When a (100) slab of Ag₃Zr₄ [No. 139] (6.7-Å-thick slab) is calculated with HSE06, the calculated bandgap energy is 0.00 eV.
When a (110) slab of AlAuCaSr [No. 38] (10.9-Å-thick slab) is calculated with r²SCAN+D3(BJ)+SOC, the calculated bandgap energy is 0.00 eV.
We ran HSE06 on a film with its surfaces parallel to the (11-20) planes of Sn₂Zn₂LaMg₂ (~9 Å thick, indexed on the ordered crystal's axes) and found that its calculated bandgap energy is 0.00 eV.
We ran r²SCAN+rVV10 on the (100) surface of TiVC [I-4m2] (8.2 Å film) and found that its calculated bandgap energy is 0.00 eV.
We ran HSE06 on a (101) slab of Rh₄Sc₅La [No. 123] (12.6-Å-thick slab) and found that its calculated bandgap energy is 0.00 eV.
When a (101) slab of ThAsS [No. 129] (14.3-Å-thick slab) is calculated with r2SCAN, the calculated bandgap energy is 0.00 eV.
We ran HSE06 on Ca4AuZn [P4/mmm] and found that its calculated bandgap energy is 0.00 eV.
We ran r²SCAN+SOC on CuPt₃ [No. 123] and found that its calculated bandgap energy is 0.00 eV.